{"compound": "InGaZnO4 with an amorphous structure", "system": "O atom (bonded to 1 Ga and 3 Zn; 3.22 Å from the defect) at interstitial H (charge +1; as a hydroxyl; nearest metals Ga at 2.3 Å, Zn at 2.4 Å, Zn at 2.6 Å, In at 2.8 Å and In at 2.8 Å)", "method": "HSE06 on r²SCAN geometries", "remark": "such values missed their lab check; a learned potential made the glass; includes a lasting rearrangement of the glass", "electric quadrupole coupling constant C_Q of the O-17 nucleus [MHz]": -3.98}